Simulation summary

HSE06 hybrid DFT gives C on Si's site next to Ga on Si's site in 4H-SiC (space group P63mc) a pairing energy for p-type limit, EF = Ev (positive means attraction) of 0.29 eV, a pairing energy for EF = Ev + Eg/2 (positive means attraction) of 0.07 eV, a pairing energy for n-type limit, EF = Ec (positive means attraction) of 0.07 eV and a pairing energy for neutral pair from neutral constituents (positive means attraction) of 0.29 eV. PBE0 gives C on Al's site next to Ge on Al's site in alpha-Al2O3 (space group R-3c) (remark: C_Al–Ge_Al(-2) has rearranged away from the named sites; the host may rearrange around C_Al–Ge_Al(-2)) a transition level (0/−2) above Ev of 5.67 eV. r2SCAN with HSE06 band edges predicts that an interstitial hydrogen atom (H_{i}) in hexagonal lanthanum fluoride selenide (space group P63/mmc) (optimal growth conditions for forming the defect) has a formation energy at the VBM for charge state +1 of 0.29 eV and a formation energy at the VBM for charge state -1 of 4.24 eV. r2SCAN meta-GGA predicts that the (0001) face of kagome iron monostannide (space group P6/mmm) (terminated by half a layer of Sn, with Fe3Sn beneath) has a directionally averaged tensile surface stress of 2.4 N/m. r2SCAN with HSE06 band edges predicts that a substitutional nickel impurity at the copper site (Ni_{Cu}) in tetragonal CuBO2 (space group I-42d) has a donor level (+1/0) above Ev of 1.55 eV and a donor level (+1/0) below Ec of 1.35 eV. r2SCAN with HSE06 band edges predicts that a vacancy on the gallium sublattice (V_{Ga}) in monoclinic GaAlO3 has a zero-phonon line for electron capture in charge state -2 of 2.61 eV, a Franck–Condon relaxation energy on electron trapping by the -2 charge state of 1.26 eV, an average phonon energy for electron capture in charge state -2 of 75 meV, a Huang–Rhys factor (lower bound) for electron capture in the -2 charge state of 16.8, a classical CC-diagram barrier to nonradiative electron trapping by a defect of charge -2 of 0.37 eV and an emission peak energy for radiative electron capture in charge state -2 of 1.36 eV. r2SCAN with HSE06 band edges predicts that Mn on Ta's site in NaTa3O8 (space group Ibam) (site 8j at 0.24 0.26 0) has a number of unpaired electrons (q = +2) of 2, a number of unpaired electrons (q = 0) of 2, a number of unpaired electrons (q = -1) of 3, a number of unpaired electrons (q = -2) of 4 and a number of unpaired electrons (q = -3) of 5. r2SCAN with HSE06 band edges gives an interstitial hydrogen atom (H_{i}) in calcite-type scandium borate (optimal growth conditions for forming the defect) a formation energy at the VBM for charge state +1 of -1.89 eV and a formation energy at the VBM for charge state -1 of 6.62 eV.